Calculated properties

Si: the Si(001) surface with 1 C, 1 Ge and 1 H added, structure 75d8ea | PBEsol | energy from the start: -4.13 eV
HfO2: polar orthorhombic HfO2 with 1 Al added, and 1 Hf and 2 O removed, in charge state +1, structure abaa55 | r²SCAN | energy from the start: -0.25 eV